Calculated properties

With DD-PBE0, we obtain for oxygen interstitial defect in a-In-Zn-O, In/Zn = 1/1 (remark: a learned potential made the glass; not checked against measurements; it may sooner change its charge at most sites; a lower hop is often missed) a standard deviation over sites of the lowest single-hop barrier (charge 0, the O-O bond passes to another pair of O) of 0.13 eV.

Calculations on interstitial O in amorphous In-Ga-Zn oxide (In:Ga:Zn = 1:4:1) with HSE06 (relaxed in HSE06) (remark: a learned potential made the glass; not checked against measurements; it may sooner change its charge at most sites; a lower hop is often missed) yield a standard deviation over sites of the lowest single-hop barrier (charge 0, the O-O bond passes to another pair of O) of 0.26 eV.

Calculations on amorphous indium gallium zinc oxide (In:Ga:Zn = 5:1:3 in atomic ratio) with interstitial chlorine with HSE06 (relaxed in HSE06) (remark: a learned potential made the glass; not checked against measurements; a lower hop is often missed; one hop doesn't show how mobile it is) yield a SD of the lowest hop barrier over sites, Cl hopping at charge -1 of 0.81 eV.